| Compound | Space group | System | Theory | Volume [Å3/atom] |
|---|---|---|---|---|
| MgAgCl3 | P21/m | - | r2SCAN | 23.1 |
| AgCu2PTe4 | P1 | - | r2SCAN | 26.9 |
| TaZr2Ru4Ge2Si2 | Immm | - | PBEsol | 15.4 |
| Rb3KIn4P4H4 | R3m | - | PET-OMAD-S (machine-learned potential) | 23.9 |
| Mn2RuAuSb2 | P-4m2 | +2% [110] uniaxial strain | rMS-RPBEl | 20.1 |
| Ga3BN3P | Cm | - | PET-OMat-S (machine-learned potential) | 12.1 |
| Ga3Al2P4As | R3m | - | r2SCAN | 20.8 |
| Ti4TaAl5 | P4/mmm | -0.8% biaxial strain in the (001) plane | MACE-MPA-0 (machine-learned potential) | 16.2 |